Simulation summary

Calculations on C₃₀H₂₈N₂NiS₄ in P1̄ with r²SCAN+rVV10 yield an electron mass (at 15° from [111]) of 21 m_e and an electron mass (at 17° from [01−1]) of 40 m_e.

Calculations on Cl6 Na1 Rb2 Tl1 in P2₁/c with r²SCAN+rVV10 yield an electron mass (at 3° from a) of 0.85 m_e and an electron mass (across that direction) of 0.72 m_e.

With r²SCAN+rVV10, we obtain for Ac1 Te6 Tl3 U2 in C2/m an electron mass (along a) of 0.29 m_e, an electron mass (along b) of 0.40 m_e and an electron mass (normal to the ab plane) of 22 m_e.

With r²SCAN, we obtain for NaLiCu2O4 in Cm an electron mass (along b) of 0.61 m_e and an electron mass (along a) of 0.99 m_e.